Calculated properties

formula; symmetry; case; functional; conduction band minimum below the vacuum level [eV]
caesium magnesium bromide (CsMgBr3); P6_3/mmc, No. 194; (11-20)-oriented surface, top layer Br, then CsMgBr, from the bulk band edges; HSE06; 1.93
La6ZnGe2S14; P3, No. 143; (11-20)-oriented surface, top layer La, then LaS, from the bulk band edges; r2SCAN; 2.19
rhombohedral antimony(III) iodide; -; (10-14)-oriented surface, top layer half a layer of I, then SbI2, from the bulk band edges; HSE06; 3.75
Ba2LaFe3O9; P-3m1, No. 164; (01-12)-oriented surface, top layer half a layer of O, then BaFeO, from the bulk band edges; HSE06; 4.99